First-principles data

We ran transition-state theory on optB88-vdW//r2SCAN+rVV10 on the reaction O-[C8H11O2Si]* + Hf(NMe2)4 → O-Hf(NMe2)3* + [C8H11O2Si]NMe2 (Hf(NMe2)4 = tetrakis(dimethylamido)hafnium) at a full inhibitor layer of trimethoxy(phenyl)silane (bound by SiPh(OMe)3 + H* → SiC8H11O2* + CH4O; 2.1 per nm²), less one molecule per cell, on a-SiO₂ with a surface OH coverage of 4.1 per nm² (in-plane cell area 1.45 nm², pressure of the gas 10 Pa) (remark: not checked against measurements; from a constrained structure, not a true saddle; one patch of a glass that a learned potential made; the reference layer relaxed to a lower form; the slab has a lower form; with estimated vibrations) and found that its log10 of the rate constant of the reaction from the adsorbed state in s⁻¹ (250 °C) is -0.3.